Computed values

## Al2LaNi2 (P-3m1, trigonal)
r2SCAN results
magnetic moment: 0.00 μ_B/atom

## CuLa2O6Ru (P2_1/m, monoclinic)
r2SCAN results
theoretical energy gap: 0.19 eV